Relaxed structures from a DFT study of these cases:
- an In vacancy with added 2 H near the interface of amorphous HfO2 on amorphous In2O3
- an In vacancy near the interface of amorphous HfO2 on amorphous In2O3

They can include metastable forms and reference structures, such as a clean host or a free molecule. Learned potentials proposed many of the starting structures, and made any amorphous part.

A periodic cell (H2Hf40In51O158, net moment 1 μB), relaxed in r2SCAN:
251
Lattice="11 0 0 0 11 0 0 0 26.2338" pbc="T T T"
O 7.802 3.656 -0.001
O 10.868 9.496 -0.001
Hf 7.717 8.12 0.212
Hf 5.695 5.407 0.349
O 9.538 7.139 0.253
O 5.823 9.42 0.294
O 0.01 4.57 0.401
In 1.846 5.668 0.489
O 3.975 6.357 0.51
In 9.826 0.236 0.632
O 1.055 0.846 0.566
O 7.726 0.874 0.741
O 2.729 3.664 1
O 2.744 9.689 1.093
In 4.21 8.254 1.289
In 5.735 0.314 1.406
In 0.76 2.921 1.43
O 3.787 1.253 1.6
O 6.65 7.059 1.639
O 8.666 9.332 1.661
O 9.903 1.986 1.895
In 10.739 8.288 1.863
O 1.551 7.221 2.007
In 7.936 2.868 2.084
O 5.643 4.542 2.136
In 2.112 0.15 2.447
O 6.116 1.984 2.654
In 4.201 3.044 2.703
O 1.033 4.753 2.916
O 0.204 10.15 3.034
O 8.315 4.681 3.174
O 1.376 1.949 3.295
O 4.286 7.501 3.286
In 7.507 9.15 3.332
O 5.654 10.163 3.26
In 6.547 5.907 3.457
In 10.222 5.354 3.749
In 2.413 6.393 3.702
O 10.042 7.471 3.758
In 10.303 1.409 3.917
O 8.268 1.944 4.107
O 3.52 4.507 4.173
O 7.145 7.566 4.537
O 2.669 10.529 4.493
In 6.361 0.923 4.574
O 4.34 1.98 4.639
In 1.586 3.599 4.676
O 10.439 3.397 4.765
In 4.247 9.033 4.758
In 0.774 9.506 4.988
O 7.906 10.37 4.96
O 2.257 7.985 5.166
O 6.455 4.982 5.401
In 8.338 3.584 5.502
O 1.224 5.549 5.587
O 10.754 0.415 5.672
In 8.92 7.523 5.667
In 4.833 3.68 5.806
O 9.302 5.512 5.844
In 3.197 0.844 6.119
O 5.095 10.682 6.149
O 6.7 2.378 6.199
O 1.849 2.552 6.445
O 4.649 7.901 6.539
O 10.355 8.847 6.477
In 9.017 10.545 6.663
In 2.655 6.683 6.882
In 6.032 6.32 7.088
In 10.826 4.885 7.202
O 4.223 5.178 7.196
O 7.558 7.869 7.289
O 4.226 2.299 7.436
O 9.595 3.058 7.38
In 0.349 1.595 7.512
O 1.907 10.892 7.62
In 5.678 9.351 7.808
In 6.027 1.344 7.858
O 7.421 10.734 8.067
O 1.714 5.049 8.156
O 10.157 0.14 8.362
O 1.694 7.718 8.376
In 3.025 3.553 8.56
O 7.261 5.243 8.551
O 10.224 6.346 8.643
In 0.436 9.308 8.55
O 4.736 10.966 9.042
In 8.316 7.137 9.131
O 5.708 7.697 9.121
In 8.656 3.465 9.301
O 1.509 2.146 9.358
In 2.679 0.319 9.626
O 6.643 2.387 9.55
O 10.547 4.361 9.616
O 9.611 8.915 9.601
H 4.992 7.571 9.769
In 1.226 6.145 9.863
In 8.736 10.901 9.966
O 4.11 4.057 10.212
In 6.071 4.613 10.217
O 1.421 9.886 10.422
O 9.394 1.879 10.613
H 6.509 9.314 10.603
O 6.778 10.216 10.842
In 5.546 1.013 10.864
O 2.988 6.993 10.889
In 0.326 2.898 11.062
O 7.918 4.326 11.113
O 7.946 7.513 11.079
O 3.568 1.113 11.373
O 1.57 4.622 11.536
O 0.331 7.101 11.479
In 9.723 8.366 11.749
O 5.622 5.88 11.769
In 2 8.507 11.894
In 3.619 5.317 11.986
O 9.067 10.36 12.016
O 6.77 1.291 12.463
In 8.223 2.825 12.474
O 0.905 1.608 12.756
O 10.197 3.703 12.827
In 7.157 6.785 12.809
In 10.993 5.574 12.931
In 2.958 2.22 13.071
O 4.41 3.636 13.167
In 7.203 10.356 13.203
O 6.042 8.635 13.284
O 0.29 9.111 13.274
O 9.327 7.022 13.446
O 3.24 8.966 13.492
In 10.387 10.99 13.455
O 9.21 1.647 14.01
O 3.858 6.075 14.108
O 1.564 3.943 14.238
O 7.152 3.579 14.257
O 3.613 0.961 14.588
Hf 0.105 2.67 14.603
O 8.828 9.513 14.626
O 6.397 6.243 14.676
O 0.657 6.427 14.724
Hf 4.647 8.041 14.717
In 2.242 10.344 14.719
Hf 5.336 4.362 14.823
O 6.859 0.384 15.146
Hf 10.38 8.064 15.109
O 0.529 0.558 15.159
Hf 2.356 5.532 15.485
Hf 7.902 2.23 15.622
O 9.674 3.682 15.636
O 1.189 8.816 15.692
O 3.556 3.902 15.94
O 6.264 8.537 15.94
O 3.862 9.723 16.045
Hf 4.897 0.617 16.189
O 5.865 2.593 16.299
O 9.12 6.555 16.253
O 3.368 7.167 16.319
Hf 8.05 10.088 16.492
O 9.13 0.842 16.579
O 0.868 2.486 16.609
Hf 7.097 6.869 16.581
O 5.697 5.325 16.78
O 9.997 9.322 16.874
Hf 9.38 4.757 17.278
Hf 2.288 8.536 17.34
Hf 0.087 0.793 17.388
O 1.701 5.086 17.361
O 8.049 3.238 17.477
O 6.237 10.767 17.507
O 3.625 1.165 17.615
Hf 2.551 3.16 17.642
O 7.849 8.385 17.847
O 1.473 10.41 17.884
Hf 6.238 3.947 18.037
O 0.659 7.505 18.11
O 7.651 5.603 18.299
O 4.381 3.422 18.569
O 10.588 4.473 18.79
Hf 9.92 8.627 18.813
O 8.478 10.418 18.809
O 10.07 1.578 19.041
O 1.485 1.693 18.951
Hf 6.569 9.693 19.131
O 3.167 9.06 19.162
Hf 1.194 5.849 19.346
O 5.826 7.84 19.333
Hf 2.903 0.165 19.354
O 2.113 3.915 19.633
O 3.135 6.282 19.563
O 9.066 7.195 19.917
O 4.942 10.715 19.927
Hf 0.222 2.947 20.126
O 6.112 4.462 20.112
Hf 7.141 6.407 20.22
O 10.483 9.915 20.255
Hf 8.94 0.607 20.427
Hf 4.074 3.671 20.53
Hf 4.017 7.696 20.474
O 7.192 1.804 20.596
O 0.504 7.435 20.63
O 3.656 1.705 20.793
O 7.182 10.245 21.065
O 0.272 4.92 21.187
O 1.918 10.763 21.205
O 8.418 5.136 21.299
O 9.57 2.496 21.352
Hf 5.612 0.78 21.534
O 5.471 6.682 21.483
Hf 0.84 9.108 21.712
Hf 7.434 3.494 21.838
Hf 9.903 6.529 21.829
O 1.081 2.476 21.991
O 3.184 4.725 21.989
O 7.795 7.597 22.001
O 2.787 8.093 22.019
O 5.359 2.847 22.169
O 9.321 0.128 22.385
O 10.013 8.525 22.633
O 4.256 10.923 22.738
Hf 2.465 1.069 22.812
Hf 8.053 9.558 22.887
Hf 1.312 4.446 23.011
O 6.441 4.799 23.191
O 0.677 6.474 23.185
Hf 10.224 1.795 23.289
Hf 6.446 6.822 23.357
O 6.787 0.333 23.538
O 8.197 2.798 23.536
Hf 4.431 4.398 23.623
O 6.157 8.849 23.64
O 0.809 0.608 23.831
O 2.986 2.821 23.82
O 1.162 9.053 23.801
O 9.252 6.272 23.896
O 4.527 6.45 23.913
O 10.752 3.662 24.007
Hf 2.618 7.322 23.968
O 2.492 5.228 24.518
Hf 5.026 10.308 24.535
Hf 10.479 7.87 24.669
O 8.589 9.006 24.796
O 3.139 0.43 24.859
O 3.526 8.901 24.937
O 9.355 1.147 25.034
Hf 7.422 1.774 25.111
In 9.409 4.753 25.34
O 6.885 6.564 25.382
O 5.006 3.852 25.5
Hf 1.76 10.109 25.535
O 5.484 1.101 25.607
O 1.289 7.379 25.586
In 3.546 2.23 25.881

A periodic cell (H2Hf40In51O158, net moment 1 μB), relaxed in r2SCAN:
251
Lattice="11 0 0 0 11 0 0 0 26.2338" pbc="T T T"
O 10.883 9.498 0.005
Hf 7.723 8.145 0.197
Hf 5.585 5.48 0.319
O 9.529 7.151 0.251
O 5.843 9.472 0.252
O -0.001 4.579 0.404
In 1.813 5.703 0.548
O 3.901 6.453 0.534
In 9.843 0.244 0.628
O 1.069 0.842 0.571
O 7.737 0.875 0.741
O 2.724 3.687 0.996
O 2.79 9.68 1.113
In 5.734 0.354 1.385
In 0.765 2.924 1.425
In 4.324 8.303 1.402
O 3.784 1.278 1.593
O 6.524 7.195 1.646
O 8.665 9.339 1.657
O 9.905 1.996 1.892
In 10.716 8.325 1.887
In 7.935 2.885 2.057
O 5.602 4.603 2.098
O 1.496 7.239 2.063
In 2.12 0.154 2.452
O 6.111 2.021 2.641
In 4.196 3.072 2.695
O 1.02 4.758 2.911
O 8.279 4.738 3.066
O 0.196 10.181 3.061
O 5.613 10.166 3.208
O 1.369 1.958 3.296
In 7.467 9.17 3.308
In 6.511 5.939 3.439
O 4.266 7.503 3.377
In 10.177 5.354 3.668
O 9.997 7.468 3.735
In 2.378 6.432 3.756
In 10.285 1.428 3.917
O 8.254 2.006 4.104
O 3.51 4.52 4.171
O 7.109 7.591 4.522
O 2.658 10.564 4.505
In 6.346 0.951 4.573
O 4.346 2.002 4.638
In 1.58 3.608 4.67
O 10.429 3.425 4.77
In 4.235 9.056 4.831
O 7.901 10.419 4.909
In 0.776 9.569 5.031
O 2.245 8.036 5.229
O 6.447 5.003 5.394
In 8.331 3.599 5.535
O 1.271 5.58 5.58
In 8.907 7.547 5.629
O 10.711 0.462 5.693
In 4.82 3.711 5.803
O 9.28 5.532 5.765
In 3.2 0.866 6.136
O 5.075 10.681 6.134
O 6.704 2.397 6.218
O 1.836 2.571 6.455
O 10.328 8.88 6.467
O 4.627 7.936 6.638
In 8.975 10.556 6.655
In 2.656 6.727 6.939
In 10.82 4.957 7.103
In 6.037 6.343 7.089
O 4.213 5.205 7.213
O 7.575 7.869 7.244
O 4.226 2.335 7.431
O 9.64 3.156 7.448
In 0.315 1.615 7.528
O 1.869 10.916 7.627
In 6.026 1.404 7.9
In 5.655 9.387 7.912
O 7.37 10.762 8.021
O 1.641 5.042 8.168
O 10.092 0.168 8.383
O 1.59 7.716 8.388
In 2.972 3.558 8.533
O 7.268 5.217 8.585
O 10.124 6.314 8.589
In 0.377 9.34 8.583
O 4.7 0.01 9.011
O 5.855 7.637 9.099
In 8.241 7.217 9.153
O 1.466 2.161 9.368
In 8.661 3.607 9.356
In 2.663 0.342 9.637
O 6.643 2.486 9.581
O 9.557 8.921 9.623
O 10.456 4.526 9.906
In 1.124 6.135 9.866
H 5.408 7.489 9.951
In 8.64 10.912 9.976
O 4.037 4.03 10.206
In 5.99 4.588 10.174
O 1.401 9.914 10.433
O 9.336 1.966 10.631
In 5.578 1.016 10.9
O 2.906 6.976 10.877
O 6.803 10.348 10.859
In 0.314 2.893 11.085
O 7.943 7.422 11.151
O 7.788 4.432 11.322
O 3.578 1.127 11.368
O 0.283 7.124 11.477
O 1.573 4.604 11.582
O 5.554 6.021 11.622
In 9.653 8.352 11.794
In 1.952 8.498 11.878
In 3.603 5.331 11.962
O 9.147 10.391 12.009
H 5.671 8.674 12.267
In 8.256 2.784 12.481
O 6.675 1.436 12.593
In 7.384 6.182 12.678
O 0.916 1.592 12.761
O 10.203 3.691 12.877
In 0.039 5.556 12.914
In 2.98 2.23 13.062
O 4.444 3.654 13.137
In 7.255 10.461 13.093
O 5.97 8.751 13.185
O 0.29 9.069 13.3
O 9.362 6.906 13.458
O 3.235 8.902 13.48
In 10.44 10.971 13.467
O 9.228 1.613 14.023
O 3.849 6.045 14.109
O 7.219 3.642 14.293
O 1.6 3.9 14.251
O 6.403 6.223 14.548
O 3.628 0.938 14.565
Hf 0.123 2.649 14.611
O 8.835 9.469 14.586
O 0.693 6.399 14.726
Hf 4.598 7.97 14.738
In 2.269 10.316 14.714
Hf 5.348 4.33 14.816
O 6.884 0.366 15.124
Hf 10.407 8.033 15.096
O 0.561 0.537 15.171
Hf 2.364 5.491 15.49
Hf 7.921 2.214 15.62
O 9.696 3.641 15.67
O 1.211 8.795 15.701
O 6.281 8.502 15.794
O 3.577 3.869 15.943
O 3.871 9.697 16.044
Hf 4.912 0.598 16.165
O 9.152 6.514 16.234
O 5.877 2.581 16.269
O 3.384 7.152 16.311
Hf 8.059 10.061 16.438
Hf 7.14 6.849 16.48
O 9.144 0.813 16.577
O 0.886 2.468 16.618
O 5.724 5.338 16.72
O 9.996 9.271 16.85
Hf 9.384 4.732 17.293
Hf 0.104 0.778 17.39
O 1.727 5.068 17.37
Hf 2.297 8.521 17.355
O 8.043 3.215 17.491
O 6.245 10.723 17.465
O 3.641 1.147 17.6
Hf 2.57 3.132 17.646
O 7.803 8.363 17.774
O 1.484 10.386 17.89
Hf 6.243 3.961 18.012
O 0.678 7.489 18.121
O 7.648 5.607 18.262
O 4.401 3.415 18.561
O 10.603 4.459 18.794
Hf 9.929 8.616 18.801
O 8.497 10.371 18.799
O 10.084 1.562 19.034
O 1.502 1.671 18.953
Hf 6.579 9.676 19.107
O 3.185 9.04 19.178
Hf 2.923 0.149 19.357
Hf 1.211 5.831 19.357
O 5.834 7.839 19.366
O 2.13 3.896 19.634
O 3.155 6.264 19.569
O 9.07 7.188 19.89
O 4.966 10.721 19.9
Hf 0.239 2.929 20.127
O 6.13 4.46 20.089
Hf 7.148 6.398 20.208
O 10.504 9.895 20.243
Hf 8.95 0.589 20.414
Hf 4.09 3.663 20.526
Hf 4.032 7.671 20.5
O 7.209 1.791 20.584
O 0.516 7.415 20.644
O 3.669 1.696 20.782
O 7.194 10.234 21.046
O 0.289 4.908 21.188
O 1.937 10.744 21.204
O 9.584 2.482 21.338
O 8.43 5.129 21.287
Hf 5.626 0.769 21.523
O 5.486 6.65 21.506
Hf 0.854 9.094 21.719
Hf 7.454 3.479 21.825
Hf 9.909 6.524 21.829
O 1.094 2.464 21.99
O 3.199 4.718 21.985
O 7.808 7.589 21.981
O 2.795 8.06 22.039
O 5.376 2.842 22.148
O 9.335 0.115 22.366
O 10.021 8.517 22.63
O 4.266 10.918 22.726
Hf 2.478 1.056 22.814
Hf 8.054 9.553 22.872
Hf 1.322 4.44 23.019
O 6.467 4.772 23.199
O 0.654 6.455 23.212
Hf 10.238 1.779 23.279
Hf 6.5 6.793 23.369
O 6.796 0.31 23.515
O 8.214 2.766 23.509
Hf 4.448 4.391 23.614
O 6.172 8.823 23.637
O 0.822 0.593 23.82
O 2.999 2.815 23.815
O 1.168 9.037 23.809
O 9.211 6.276 23.886
O 10.758 3.65 24.003
O 4.575 6.428 23.97
Hf 2.639 7.309 23.997
O 2.504 5.227 24.511
Hf 5.043 10.302 24.529
Hf 10.484 7.869 24.671
O 8.597 9.013 24.788
O 3.149 0.422 24.863
O 3.539 8.906 24.912
O 9.371 1.117 25.018
Hf 7.445 1.766 25.103
In 9.409 4.75 25.326
O 6.899 6.553 25.416
O 4.984 3.879 25.511
O 5.494 1.128 25.579
O 1.294 7.384 25.599
Hf 1.792 10.081 25.553
In 3.541 2.237 25.876
O 7.848 3.6 26.192

A periodic cell (H2Hf40In51O158, net moment 1 μB), relaxed in r2SCAN:
251
Lattice="11 0 0 0 11 0 0 0 26.2338" pbc="T T T"
O 10.905 9.507 0.011
Hf 7.722 8.188 0.206
O 5.889 9.516 0.19
Hf 5.471 5.586 0.28
O 9.535 7.172 0.256
O -0.001 4.601 0.416
In 9.855 0.255 0.63
O 1.084 0.857 0.562
O 3.835 6.59 0.613
O 7.753 0.88 0.733
In 1.778 5.765 0.71
O 2.726 3.732 0.986
O 2.842 9.714 1.115
In 5.741 0.399 1.347
In 0.777 2.925 1.398
O 3.794 1.329 1.575
In 4.409 8.404 1.583
O 6.464 7.317 1.674
O 8.683 9.357 1.663
O 9.911 2.015 1.88
In 10.711 8.374 1.922
In 7.947 2.942 2.034
O 5.586 4.686 2.046
O 1.512 7.346 2.163
In 2.147 0.181 2.454
O 6.115 2.071 2.605
In 4.198 3.156 2.659
O 1.046 4.824 2.878
O 8.262 4.826 2.974
O 5.563 10.119 3.068
O 0.21 10.22 3.069
O 1.378 1.989 3.279
In 7.44 9.2 3.297
In 6.477 5.995 3.441
O 4.309 7.546 3.541
In 10.167 5.343 3.61
O 10.015 7.455 3.733
In 2.398 6.517 3.849
In 10.277 1.464 3.909
O 8.254 2.114 4.084
O 3.524 4.616 4.154
In 6.331 1.043 4.522
O 7.136 7.631 4.533
O 2.673 10.583 4.495
O 4.302 2.135 4.583
In 1.621 3.651 4.633
O 10.47 3.457 4.735
O 7.906 10.526 4.812
In 4.285 9.106 5.024
In 0.807 9.617 5.05
O 2.279 8.097 5.349
O 6.458 5.069 5.399
In 8.321 3.628 5.573
O 1.334 5.605 5.616
In 8.954 7.508 5.605
O 10.666 0.463 5.671
O 9.322 5.499 5.749
In 4.837 3.775 5.809
O 5.098 10.899 5.991
In 3.18 0.942 6.065
O 6.687 2.437 6.212
O 1.801 2.601 6.441
O 10.361 8.876 6.452
In 8.928 10.488 6.603
O 4.651 8.078 6.867
In 2.705 6.773 7.027
In 10.873 4.903 7.056
In 6.047 6.434 7.117
O 4.231 5.235 7.228
O 7.733 7.785 7.258
O 4.216 2.341 7.418
O 9.688 3.095 7.411
In 0.297 1.556 7.485
O 1.834 10.912 7.574
In 5.949 1.21 7.732
O 7.356 10.658 7.982
O 1.645 5.019 8.205
O 10.057 0.101 8.356
In 2.954 3.521 8.52
O 7.368 4.982 8.514
O 1.588 7.705 8.474
O 10.181 6.212 8.601
In 5.799 9.184 8.63
In 0.322 9.294 8.558
O 4.6 10.927 8.966
In 8.268 7.015 9.157
O 6.001 7.22 9.172
In 8.65 3.419 9.288
O 1.439 2.133 9.354
O 6.598 2.299 9.483
In 2.593 0.304 9.598
O 9.544 8.819 9.656
In 1.099 6.097 9.884
In 8.604 10.784 9.928
In 5.984 4.46 10
O 10.348 4.458 9.958
O 4.03 4.03 10.2
O 1.319 9.915 10.449
O 6.674 10.055 10.521
O 9.32 1.827 10.627
In 5.571 0.845 10.786
H 5.608 6.739 10.926
O 2.92 6.954 10.933
In 0.285 2.87 11.054
O 8.015 7.19 11.182
O 3.584 1.063 11.325
O 7.642 4.24 11.326
O 0.301 7.065 11.519
O 1.568 4.551 11.561
O 5.589 5.991 11.569
In 9.637 8.262 11.801
In 1.916 8.488 11.864
In 3.575 5.284 11.955
O 9.007 10.284 12.022
H 5.592 8.737 12.249
In 8.22 2.599 12.433
O 6.706 1.143 12.46
O 0.924 1.577 12.721
In 7.563 5.921 12.699
O 10.154 3.644 12.854
In 3.017 2.173 12.999
In 0.096 5.482 12.961
O 4.436 3.655 13.105
O 5.883 8.736 13.171
O 0.221 9.056 13.288
In 7.268 10.314 13.282
In 10.484 10.988 13.29
O 9.42 6.827 13.498
O 3.165 8.951 13.468
O 9.226 1.531 14.004
O 3.904 6.041 14.118
O 7.167 3.447 14.203
O 1.549 3.913 14.236
O 6.588 6.011 14.515
O 3.63 0.947 14.566
Hf 0.101 2.619 14.599
O 0.741 6.41 14.74
Hf 4.487 8.007 14.749
O 8.748 9.339 14.662
In 2.233 10.347 14.737
Hf 5.365 4.265 14.817
O 0.515 0.518 15.116
Hf 10.411 8.009 15.114
O 6.884 0.349 15.161
Hf 2.383 5.465 15.502
Hf 7.929 2.188 15.633
O 9.665 3.611 15.653
O 1.204 8.799 15.707
O 6.185 8.397 15.751
O 3.57 3.824 15.917
O 3.841 9.701 16.039
Hf 4.901 0.59 16.183
O 5.881 2.569 16.277
O 9.196 6.499 16.26
O 3.344 7.147 16.315
Hf 7.145 6.811 16.428
Hf 8.078 10.053 16.496
O 9.148 0.803 16.59
O 0.884 2.434 16.595
O 5.705 5.327 16.69
O 10.021 9.291 16.886
Hf 9.383 4.717 17.297
Hf 0.102 0.752 17.391
O 1.737 5.041 17.369
Hf 2.273 8.51 17.381
O 8.032 3.204 17.491
O 6.222 10.675 17.463
O 3.646 1.136 17.611
Hf 2.563 3.106 17.651
O 7.773 8.34 17.732
O 1.502 10.38 17.889
Hf 6.237 3.968 18.011
O 0.674 7.467 18.129
O 7.637 5.599 18.241
O 4.394 3.42 18.551
O 10.607 4.44 18.788
Hf 9.944 8.596 18.824
O 8.485 10.34 18.797
O 1.503 1.656 18.944
O 10.09 1.537 19.025
Hf 6.564 9.646 19.119
O 3.182 9.017 19.198
Hf 2.926 0.127 19.383
Hf 1.213 5.812 19.375
O 5.828 7.815 19.394
O 2.13 3.877 19.633
O 3.153 6.254 19.577
O 9.058 7.171 19.882
O 4.968 10.704 19.905
Hf 0.244 2.911 20.131
O 6.126 4.456 20.082
Hf 7.142 6.384 20.224
O 10.51 9.883 20.245
Hf 8.948 0.576 20.411
Hf 4.095 3.644 20.527
Hf 4.03 7.644 20.538
O 7.213 1.778 20.57
O 0.509 7.41 20.648
O 3.666 1.681 20.78
O 7.201 10.219 21.038
O 0.298 4.902 21.181
O 1.939 10.724 21.209
O 9.591 2.467 21.323
O 8.436 5.113 21.283
Hf 5.64 0.752 21.536
O 5.488 6.636 21.551
Hf 0.861 9.077 21.748
Hf 7.462 3.461 21.821
Hf 9.902 6.518 21.843
O 1.101 2.455 21.987
O 3.215 4.713 21.971
O 7.819 7.576 21.973
O 5.386 2.828 22.138
O 2.785 8.019 22.072
O 9.34 0.107 22.354
O 10.024 8.512 22.637
O 4.266 10.904 22.715
Hf 2.494 1.051 22.82
Hf 8.056 9.547 22.871
Hf 1.329 4.44 23.025
O 6.484 4.755 23.2
O 0.613 6.433 23.239
Hf 10.25 1.767 23.273
Hf 6.565 6.769 23.41
O 6.797 0.295 23.483
O 8.231 2.738 23.486
Hf 4.456 4.398 23.613
O 6.185 8.802 23.623
O 0.834 0.573 23.806
O 3.006 2.818 23.808
O 1.169 9.011 23.837
O 9.15 6.282 23.883
O 10.763 3.642 24.003
O 4.637 6.413 24.085
Hf 2.651 7.298 24.055
O 2.534 5.228 24.471
Hf 5.061 10.29 24.532
Hf 10.485 7.871 24.696
O 8.604 9.023 24.788
O 3.163 0.435 24.86
O 3.544 8.923 24.894
O 9.389 1.09 25.001
Hf 7.469 1.767 25.101
In 9.424 4.766 25.328
O 5.508 1.158 25.541
O 4.972 3.916 25.521
O 6.922 6.56 25.467
O 1.289 7.351 25.628
Hf 1.821 10.089 25.569
In 3.55 2.261 25.868
O 7.905 3.56 26.156

A periodic cell (H2Hf40In51O158, charge +2, net moment 1 μB), relaxed in r2SCAN:
251
Lattice="11 0 0 0 11 0 0 0 26.2338" pbc="T T T"
O 10.885 9.523 0.02
Hf 7.71 8.184 0.243
Hf 5.481 5.56 0.282
O 9.516 7.208 0.304
O 5.837 9.515 0.251
O 10.949 4.594 0.411
O 1.071 0.875 0.549
O 3.802 6.532 0.547
In 9.827 0.262 0.641
O 7.734 0.886 0.734
In 1.732 5.741 0.71
O 2.704 3.726 0.989
O 2.79 9.738 1.127
In 5.733 0.393 1.383
In 0.753 2.925 1.365
In 4.315 8.358 1.436
O 3.786 1.326 1.587
O 6.451 7.291 1.675
O 8.645 9.389 1.7
O 9.899 2.025 1.877
In 10.685 8.409 1.934
In 7.936 2.924 2.024
O 5.558 4.687 2.061
O 1.475 7.366 2.128
In 2.127 0.214 2.459
O 6.108 2.084 2.617
In 4.196 3.134 2.677
O 1.003 4.864 2.876
O 8.232 4.769 3.069
O 0.174 10.284 3.072
O 5.61 10.227 3.232
O 1.362 2.03 3.268
In 6.465 6.003 3.434
O 4.245 7.562 3.419
In 7.459 9.213 3.365
In 10.132 5.435 3.611
In 2.357 6.531 3.805
O 9.972 7.55 3.777
In 10.294 1.495 3.906
O 8.258 2.044 4.078
O 3.504 4.572 4.162
O 2.656 10.632 4.503
In 6.338 1.016 4.55
O 4.353 2.046 4.63
In 1.579 3.676 4.625
O 7.109 7.622 4.57
O 10.432 3.514 4.772
In 4.214 9.123 4.856
In 0.757 9.656 5.035
O 7.846 10.476 4.974
O 2.213 8.133 5.288
O 6.389 5.054 5.387
In 8.281 3.668 5.455
O 1.304 5.65 5.562
O 10.7 0.552 5.699
O 9.201 5.58 5.683
In 8.902 7.606 5.708
In 4.778 3.763 5.803
In 3.192 0.933 6.128
O 6.712 2.441 6.204
O 5.059 10.732 6.201
O 1.841 2.636 6.422
O 10.3 8.991 6.481
O 4.604 7.964 6.632
In 8.959 10.674 6.677
In 10.783 5 6.959
In 2.64 6.794 6.975
In 6.012 6.403 7.06
O 4.197 5.247 7.269
O 7.478 7.965 7.318
O 4.224 2.39 7.434
In 0.322 1.696 7.514
O 9.652 3.223 7.48
O 1.871 10.967 7.615
In 6.033 1.452 7.879
In 5.636 9.429 7.915
O 1.578 5.054 8.141
O 7.384 10.816 8.137
O 10.149 6.521 8.255
O 10.114 0.24 8.389
In 2.969 3.634 8.524
O 1.673 7.785 8.494
In 0.382 9.379 8.523
O 7.274 5.335 8.584
O 4.724 0.127 9.084
In 8.405 7.226 9.068
O 5.39 7.791 9.212
O 1.477 2.22 9.363
In 8.705 3.674 9.377
In 2.653 0.403 9.614
O 6.657 2.583 9.553
In 0.778 6.151 9.692
O 9.586 8.995 9.653
In 8.69 0.002 9.991
In 5.991 4.697 10.115
H 5.832 7.811 10.078
O 4.097 3.928 10.226
O 10.405 4.544 10.165
H 3.71 7.335 10.289
O 1.376 9.991 10.408
O 9.31 1.985 10.67
O 2.967 7.026 10.843
In 5.434 1.318 10.855
O 7.835 7.52 11.04
O 6.742 10.623 11.048
In 0.344 2.909 11.099
O 3.489 1.158 11.424
O 7.734 4.478 11.365
O 0.324 7.17 11.43
O 1.603 4.653 11.624
O 5.477 6.05 11.616
In 9.622 8.359 11.759
In 1.907 8.581 11.806
In 3.588 5.225 11.948
O 9.112 10.383 12.024
O 6.714 1.435 12.496
In 8.325 2.841 12.494
In 7.316 6.246 12.612
O 0.87 1.567 12.77
In 0.013 5.57 12.832
O 10.228 3.696 12.975
In 2.927 2.221 13.144
O 4.476 3.589 13.155
In 7.315 10.497 13.193
O 0.33 9.055 13.285
O 9.308 6.925 13.371
O 3.244 8.899 13.397
In 10.463 10.946 13.467
O 6.234 8.687 13.763
O 9.22 1.571 14.032
O 3.621 6.071 13.984
O 7.238 3.527 14.308
O 1.653 3.788 14.255
O 6.255 6.143 14.491
O 3.657 0.872 14.562
Hf 0.114 2.612 14.633
Hf 4.414 7.848 14.636
O 8.97 9.511 14.612
O 0.626 6.307 14.726
In 2.271 10.285 14.712
Hf 5.373 4.179 14.849
O 6.942 0.349 15.113
Hf 10.416 7.983 15.108
O 0.589 0.514 15.193
O 6.455 8.579 15.246
Hf 2.315 5.402 15.472
Hf 7.968 2.158 15.677
O 9.686 3.554 15.734
O 1.209 8.775 15.723
O 3.594 3.822 15.939
O 3.902 9.597 16.026
O 9.08 6.381 16.138
Hf 4.921 0.571 16.188
O 5.887 2.523 16.265
O 3.402 7.069 16.277
Hf 7.13 6.731 16.36
Hf 8.125 10.021 16.466
O 9.224 0.74 16.621
O 0.928 2.471 16.626
O 5.739 5.25 16.699
O 9.847 8.886 16.926
Hf 9.366 4.692 17.332
Hf 0.167 0.807 17.436
O 1.768 5.02 17.381
O 7.187 8.377 17.432
Hf 2.38 8.499 17.361
O 6.316 10.818 17.456
O 3.592 1.054 17.572
O 8.045 3.156 17.553
Hf 2.604 3.096 17.67
O 1.355 10.262 18.002
Hf 6.264 3.929 18.058
O 0.823 7.414 18.11
O 7.641 5.612 18.227
O 4.442 3.314 18.575
O 10.628 4.447 18.792
O 8.548 10.145 18.777
O 10.089 1.537 19.035
O 1.522 1.638 18.966
Hf 10.227 8.6 18.962
Hf 6.554 9.67 19.085
O 3.255 9.015 19.172
Hf 2.938 0.113 19.419
Hf 1.276 5.787 19.36
O 5.85 7.867 19.512
O 2.163 3.861 19.632
O 3.208 6.239 19.6
O 9.027 7.289 19.792
O 4.989 10.755 19.881
Hf 0.245 2.916 20.143
O 6.141 4.473 20.087
Hf 7.153 6.413 20.237
Hf 8.959 0.533 20.411
O 10.549 9.98 20.374
Hf 4.121 3.636 20.543
O 7.231 1.787 20.569
O 0.467 7.503 20.582
Hf 4.05 7.638 20.585
O 3.662 1.675 20.813
O 7.217 10.228 21.017
O 0.327 4.934 21.161
O 1.991 10.696 21.232
O 9.599 2.463 21.327
O 8.477 5.133 21.253
Hf 5.663 0.763 21.54
O 5.49 6.606 21.577
Hf 7.494 3.473 21.816
Hf 0.888 9.101 21.83
Hf 9.91 6.546 21.854
O 1.111 2.463 21.982
O 3.226 4.707 21.968
O 7.836 7.565 21.979
O 5.41 2.836 22.133
O 2.775 8.016 22.098
O 9.291 0.136 22.378
O 10.019 8.53 22.669
O 4.281 10.905 22.719
Hf 2.518 1.069 22.82
Hf 8.045 9.556 22.884
Hf 1.339 4.453 23.007
O 6.509 4.763 23.201
O 0.623 6.46 23.191
Hf 10.254 1.766 23.276
Hf 6.566 6.775 23.426
O 6.793 0.304 23.491
O 8.242 2.764 23.499
Hf 4.47 4.407 23.61
O 6.169 8.812 23.619
O 0.836 0.551 23.774
O 3.025 2.824 23.807
O 9.17 6.282 23.895
O 1.17 9.005 23.888
O 10.778 3.644 23.987
O 4.639 6.414 24.09
Hf 2.647 7.294 24.095
O 2.53 5.227 24.459
Hf 5.047 10.299 24.537
Hf 10.462 7.875 24.728
O 8.569 9.019 24.805
O 3.16 0.447 24.854
O 9.388 1.111 25.012
O 3.536 8.923 24.952
Hf 7.456 1.766 25.097
In 9.402 4.712 25.285
O 4.981 3.901 25.514
O 6.92 6.564 25.475
O 5.502 1.144 25.558
O 1.245 7.301 25.626
Hf 1.794 10.136 25.574
In 3.556 2.27 25.873
O 7.87 3.568 26.162
